| formula | space group | functional | result | expt. |
|---|---|---|---|---|
| orthorhombic FeMnB₃ | Cmcm | r²SCAN | ρ 6.04 g/cm³; formation energy ΔE_cp relative to the most competing phases 31 meV/atom; E_coh per atom 5.58 eV/atom; DOS at the Fermi level 0.25 per eV per atom | - |
| hexagonal RhRu₂TcB₄ | P6̄m2 | GGA-PBEsol | ρ 9.21 g/cm³; formation energy ΔE_cp relative to the most competing phases 61 meV/atom; DOS at the Fermi level 0.40 per eV per atom | - |
| trigonal GaPO₃ClF | P3 | r²SCAN+rVV10 | ρ 2.55 g/cm³; formation energy ΔE_cp relative to the most competing phases 24 meV/atom; E_coh per atom 4.70 eV/atom | - |
| cubic GaIrNbLi | F4̄3m | r²SCAN+rVV10 | ρ 10.54 g/cm³; formation energy ΔE_cp relative to the most competing phases -94 meV/atom; E_coh per atom 5.41 eV/atom | - |
| cubic InAuNb₆ | Pm3̄ | r²SCAN | ρ 9.93 g/cm³; formation energy ΔE_cp relative to the most competing phases 34 meV/atom; E_coh per atom 5.63 eV/atom; DOS at the Fermi level 1.50 per eV per atom | - |
| Hf3CuBe2Ge3 | P-62m | r²SCAN | ρ 10.11 g/cm³; formation energy ΔE_cp relative to the most competing phases 29 meV/atom; E_coh per atom 5.23 eV/atom; DOS at the Fermi level 0.23 per eV per atom | - |
| HgAl2S2 | P-6m2 | r²SCAN+rVV10 | ρ 4.45 g/cm³; E_coh per atom 3.65 eV/atom | - |
| rhombohedral Nb₄ZnMgLiN₇ | R3m | r²SCAN | ρ 6.40 g/cm³; formation energy ΔE_cp relative to the most competing phases 168 meV/atom; E_coh per atom 5.56 eV/atom; DOS at the Fermi level 0.28 per eV per atom | - |
| Pd3BeZn2 | P4/mmm | GGA-PBEsol | ρ 9.93 g/cm³; formation energy ΔE_cp relative to the most competing phases 3 meV/atom; DOS at the Fermi level 0.20 per eV per atom | - |
| Sn2SbTe | P4/mmm | rev-vdW-DF2 | ρ 6.62 g/cm³; formation energy ΔE_cp relative to the most competing phases 28 meV/atom; DOS at the Fermi level 0.55 per eV per atom | - |
| trigonal HgSe₄ | P3₁21 | r²SCAN+rVV10 | ρ 6.49 g/cm³; formation energy ΔE_cp relative to the most competing phases 25 meV/atom; E_coh per atom 2.39 eV/atom | - |
| Tl2VO3 | Pnma | r²SCAN+U | ρ 7.25 g/cm³; formation energy ΔE_cp relative to the most competing phases 40 meV/atom | - |
| rhombohedral Be₂Ti₄C₅ | R3̄m | r²SCAN | ρ 4.30 g/cm³; E_coh per atom 6.48 eV/atom; DOS at the Fermi level 0.119 per eV per atom | - |
| LaThSbS | R3m | rev-vdW-DF2 | ρ 7.69 g/cm³; formation energy ΔE_cp relative to the most competing phases 49 meV/atom; DOS at the Fermi level 0.36 per eV per atom | - |
| monoclinic Sn₅AlLuCa₂Sr₃O₁₈ | P2₁/m | HSE06 | ρ 6.46 g/cm³; formation energy ΔE_cp relative to the most competing phases 98 meV/atom | - |
| monoclinic NiCoAs₄ | P2₁/c | r²SCAN | ρ 7.29 g/cm³; formation energy ΔE_cp relative to the most competing phases 14 meV/atom; E_coh per atom 3.75 eV/atom; DOS at the Fermi level 0.20 per eV per atom | - |
| monoclinic NaHTe | P2₁/m | r²SCAN+rVV10 | ρ 3.59 g/cm³; formation energy ΔE_cp relative to the most competing phases 89 meV/atom; E_coh per atom 2.47 eV/atom | - |
| cubic Cu₃AsO₃ | I4̄3d | r²SCAN+U | ρ 5.13 g/cm³; formation energy ΔE_cp relative to the most competing phases 89 meV/atom | - |
| tetragonal MgNa₂GeTe₄ | I4̄ | r²SCAN+rVV10 | ρ 4.01 g/cm³; formation energy ΔE_cp relative to the most competing phases 68 meV/atom; E_coh per atom 2.95 eV/atom | - |
| OF2 | Imm2 | rev-vdW-DF2 | ρ 1.89 g/cm³; formation energy ΔE_cp relative to the most competing phases 116 meV/atom | - |
| tetragonal Au₃Ag₂Cu | P4/mmm | r²SCAN | ρ 14.67 g/cm³; formation energy ΔE_cp relative to the most competing phases -1 meV/atom; E_coh per atom 3.37 eV/atom; DOS at the Fermi level 0.27 per eV per atom | - |
| tetragonal AlNi₂Li | I4/mmm | r²SCAN | ρ 5.65 g/cm³; formation energy ΔE_cp relative to the most competing phases 22 meV/atom; E_coh per atom 3.97 eV/atom; DOS at the Fermi level 0.34 per eV per atom | - |
| Ni2Si | P-62m | r²SCAN | ρ 7.51 g/cm³; formation energy ΔE_cp relative to the most competing phases -42 meV/atom; E_coh per atom 5.18 eV/atom; DOS at the Fermi level 0.30 per eV per atom | Ni2Si (orthorhombic, Pnma): density = 7.4 g/cm³ (298 K) |
| monoclinic MgSb₂Se₂S₂ | C2/m | r²SCAN | ρ 4.13 g/cm³; formation energy ΔE_cp relative to the most competing phases 6 meV/atom; E_coh per atom 3.22 eV/atom | - |